DFT results

SrPbTi2SnO8 (No. 8), at the lattice parameters of SrCaTi2SnO8 by MACE-MPA-0 (machine-learned potential) (remark: without LO-TO splitting) => ω_max(Γ) 645 cm⁻¹